Simulation summary

ωB97X-D3(BJ) gives the ligand-exchange pathway from YCl$_{3}$ + Al(CH$_{3}$)$_{3}$ to Y(CH$_{3}$)Cl$_{2}$ + Al(CH$_{3}$)$_{2}$Cl in the gas phase a reaction entropy at 298 K and 1 bar of 29.7 J/(mol K) and a zero-point contribution to the reaction enthalpy of -3.4 kJ/mol.
transition-state theory on optB88-vdW//r2SCAN+rVV10 predicts that the reaction O-H* + SiCl4 → O-SiCl3* + HCl on amorphous SiO2 with 4.1 OH per nm² (1.45 nm² cell, gas at 10 Pa) (remark: r2SCAN+rVV10 missed its lab check on sticking probabilities; one patch of a glass that a learned potential made; the slab has a lower form) has a log10 of the reverse rate constant in s⁻¹ (250 °C) of -0.7 and a log10 of the reaction probability per collision (250 °C) of -9.7.